Within DFT (LDA), a dilute Y solute in Ti3SiN (Cmcm) is found to have an E_sol(Y_Ti) of 0.99 eV, a ΔH_sol(Y on Ti site) at saturation of 1.57 eV and a ΔV per Y-for-Ti substitution of 10.4 Å³.